compound & system & theory & remark & result \\
\hline
clean TiN(100) & reaction MoO2Cl2 → MoO2Cl* + Cl* at a full inhibitor layer of isopropanol (bound by iPrOH → C3H7O* + ½ H2; 5.0 per nm²), 1.78 nm² supercell & optB88-vdW//r²SCAN+rVV10 & not checked against measurements; the top may be a constrained point on the way into the layer & transition-state level, with the zero of energy at the separated reactants 0.00 eV; inhibitor-induced shift in transition-state energy (inhibited minus uninhibited surface, each at its best site) 3.49 eV \\
a-HfO$_{2}$ with a surface OH coverage of 6.7 per nm² & reaction O-[C3H9Si]* + GaCl3 → O-GaCl2* + [C3H9Si]Cl at a full inhibitor layer of (dimethylamino)trimethylsilane (bound by SiMe3(NMe2) + H* → SiC3H9* + C2H7N; 2.5 per nm²), 1.19 nm² supercell & rev-vdW-DF2//r²SCAN+rVV10 & not checked against measurements; one patch of a glass that a learned potential made & transition-state level, with the zero of energy at the separated reactants 0.24 eV; reaction barrier from the adsorbed state 1.79 eV; energy change of reaction from isolated reactants to adsorbed products -1.19 eV; reaction energy from the separated reactants to the separated products -0.88 eV \\
Ru (0001), bare & reaction C5H9O2* + H2 → tBuCOOH + H* at a full inhibitor layer of pivalic acid (bound by tBuCOOH → C5H9O2* + ½ H2; 3.8 per nm²), 1.57 nm² supercell & rev-vdW-DF2//r²SCAN+rVV10 & r2SCAN+rVV10 missed its lab check on layers' densities and losses & transition-state level, with the zero of energy at the separated reactants 0.19 eV; energy change of reaction from isolated reactants to adsorbed products -0.24 eV; reaction energy from the separated reactants to the separated products 0.61 eV; energy required to desorb the gaseous product 0.84 eV \\
a-SiO$_{2}$ with a surface OH coverage of 4.1 per nm² & reaction [C4H12NSi]* + RuCpEt(CO)2 → [C4H12NSi]Ru(C5H5)Et(CO)* + CO (RuCpEt(CO)2 = dicarbonyl(cyclopentadienyl)(ethyl)ruthenium) at a full inhibitor layer of bis(dimethylamino)dimethylsilane (bound by SiMe2(NMe2)2 + H* → SiC4H12N* + C2H7N; 2.1 per nm²), 1.45 nm² supercell & r²SCAN+rVV10 & not checked against measurements; from a constrained structure, not a true saddle; one patch of a glass that a learned potential made; the slab has a lower form & transition-state level, with the zero of energy at the separated reactants 1.80 eV; reaction barrier from the adsorbed state 2.58 eV \\
W (110), bare & reaction Mo(CO)6 → Mo(CO)5* + CO* at a full inhibitor layer of (dimethylamino)dimethyl(octyl)silane (bound by SiMe2(nOct)(NMe2) → SiC11H26N* + CH3*; 1.3 per nm²), 1.48 nm² supercell & r²SCAN+rVV10 & not checked against measurements; the inhibitors move aside, over an unknown barrier; the top may be a constrained point on the way into the layer & transition-state level, with the zero of energy at the separated reactants -0.15 eV; inhibitor-induced shift in transition-state energy (inhibited minus uninhibited surface, each at its best site) 5.46 eV \\
Cu (111), bare & reaction Ru(tmm)(CO)3 → Ru(CO)3* + tmm* (Ru(tmm)(CO)3 = tricarbonyl(trimethylenemethane)ruthenium) at a full inhibitor layer of butyltrihydroxysilane (bound by Si(nBu)(OH)3 → SiC4H11O3* + ½ H2; 5.4 per nm²), less one molecule per cell,, 1.48 nm² supercell & r²SCAN+rVV10 & not checked against measurements; a lower path may exist; a surface atom is drawn up, over an unknown barrier; from a constrained structure, not a true saddle; its electronic state is in doubt; the inhibitors move aside, over an unknown barrier; the reference layer relaxed to a lower form & transition-state level, with the zero of energy at the separated reactants 3.75 eV; reaction barrier from the adsorbed state 4.17 eV; inhibitor-induced shift in transition-state energy (inhibited minus uninhibited surface, each at its best site) 4.28 eV \\
F/NH-terminated amorphous Si$_{3}$N$_{4}$ (4.3 F nm⁻², 4.3 NH nm⁻²) & reaction N-H* + Ru(PhEt)(Et-chd) → N-Ru(Et-chd)(PhEt·H)* (Ru(PhEt)(Et-chd) = (1-ethyl-1,4-cyclohexadiene)(ethylbenzene)ruthenium), 1.16 nm² supercell & ωB97M-V//r²SCAN+rVV10 & r2SCAN+rVV10 missed its lab check on barriers; a higher saddle may lie on the way; a lower path may exist; its edge-sharing tetrahedra may be unusually reactive; one patch of a glass that a learned potential made; the slab has a lower form & transition-state level, with the zero of energy at the separated reactants 1.70 eV \\